DFT results

Within r2SCAN on r2SCAN+rVV10 geometries, an I atom (bonded to Ga of the surface) of reacted SiH2I2 (split into H2ISi (on Ga and N) and I (on Ga)) on clean GaN(10-10) (adsorbed at a surface density of 1.01 × 10¹⁴ per cm²) (remark: other products may be lower) is found to have a ground-state partial charge on I from Bader analysis of -0.45 e, a Q_Bader of I (final state, incl. core-hole charge) of 0.16 e and an extra electrons in the adsorbate's Bader volumes with the core hole relative to the ground state (overestimate of charge transfer) of 0.32.
Ta(NMe2)5 adsorbed on bare monoclinic HfO2(001) (coverage 0.95 per nm², intact) was studied in r2SCAN+rVV10 (remark: partly dissociated, with a bond stretched by over 18%; the clean slab may have lower forms; at best metastable, as a reacted form is lower in r2SCAN+rVV10), where its largest change in C–H bond distance upon adsorption equals 0.024 Å.
Within r2SCAN on r2SCAN+rVV10 geometries, an S atom (in SH; bonded to H, and to 2 In of the surface) of the adsorbed product of the step OH* + H2S → SH* + H2O on OH-terminated bixbyite In₂O₃(111) with a bridging OH density of 3.4 nm⁻² (adsorbed at a surface density of 0.56 × 10¹⁴ per cm²) (remark: the product may have lower forms) is found to have a ground-state partial charge on S from Bader analysis of -0.47 e, a Q_Bader of S (final state, incl. core-hole charge) of -0.31 e and an extra electrons in the adsorbate's Bader volumes with the core hole relative to the ground state (overestimate of charge transfer) of 0.39.
A surface O atom (bonded to H and 2 Al, and to Al of the adsorbate; donating 2 H bonds to O; level with the adsorbate-free surface's top heavy atom; one of 3 alike) beside intact adsorbed Al2Cl6 on hydroxylated alpha-phase Al₂O₃ (0001) with 15.3 × 10¹⁴ bridging OH groups per cm² (adsorbed at a surface density of 0.73 × 10¹⁴ per cm²) was studied in r2SCAN+rVV10 (remark: partly dissociated, with a bond stretched by over 18%), where its d(O–H) equals 0.99 Å, its shortest O-Al bond distance equals 1.89 Å, its maximum bond distance r_max(O–Al) equals 2.04 Å, its substrate–adsorbate bond distance d(O–Al) equals 1.91 Å and its shortest H···O distance as hydrogen-bond donor equals 2.02 Å.
Within r2SCAN meta-GGA, interstitial H near the interface of amorphous Al2O3 on ZnO(11-20) (0.8 Å into ZnO off interface 1, relaxed to 1 O bond(s) at charge +1 and to 2 Zn bond(s) at charge -1) (remark: one site in one model; one charge is only metastable; not converged with the cell's size; its depth differs with its charge; the same calculation in HSE06 missed its lab check) is found to have an ε(+1/0) − E_VBM, ZnO of 3.93 eV and an ε(+1/-1) − E_VBM, ZnO of 2.20 eV.
Within r2SCAN+rVV10, the band of the antisymmetric Hf-Cl stretch of Cl bonded to Hf (one mode per cell) at the reacting site after the step S-H* + HfCl4 → S-HfCl3* + HCl on zinc-blende ZnS(110) with 1 ML of H₂S (one per surface Zn), one-third dissociated into SH and H (1.2 nm² surface cell) (remark: not checked against measurements; the product may have lower forms) is found to have an infrared intensity per cell for polarization perpendicular to the surface of 4.2 km/mol.
An ordered monolayer of the phosphonic acid C7H9O3P (R-PO(OH)2 → RPO3H* + H*, R = benzyl, H* on a surface anion) on clean AlN(10-10) surface (areal density 3.24 nm⁻², 1-molecule supercell) was studied in optB88-vdW on rev-vdW-DF2 geometries (remark: not checked against measurements; protons moved, so the layer isn't quite the equation's product), where its grafting energy per molecule from the vapour onto the ungrafted surface (favourable when negative) equals -7.25 eV.
Within r2SCAN+rVV10, the band of the rock of CH3 bonded to N (the 4th highest in wavenumber of 4 such; 3 modes per cell) at the reacting site after the step Hf-O-H* + SiH(NMe2)3 → Hf-O-SiH(NMe2)2* + HNMe2 (earlier: HfCl4 binds at O-H and loses Cl as HCl, then H2O replaces the grafted group's Cl with OH, releasing HCl (three times)) on α-cristobalite SiO₂(101) surface with 4.9 single silanol groups per nm² (1.6 nm² surface cell) (remark: not checked against measurements; the product may have lower forms) is found to have an infrared intensity per cell for polarization perpendicular to the surface of 2.0 km/mol.